Simulation summary

Formula	Space group	Theory	Heat of formation [eV atom⁻¹]
tetragonal ScInAl2N4	P4/mmm	PET-MAD-S 1.6 (machine-learned potential)	-1.04
rhombohedral Rb5CuBiAs	R3m	PBEsol	-0.27